Computed values

TaW2S3Se3 (Cm), sheet, 3 layers | LDA | density of states N(E) averaged over approximately E_F ± 0.2 eV: 0.352 states/eV per atom
Fe12B5Si (Immm) | OFR2 | density of states N(E) averaged over approximately E_F ± 0.4 eV: 0.753 states/eV per atom | spin polarization near E_F: -31.91 % | largest local spin magnetic moment μ_spin: 2.326 μB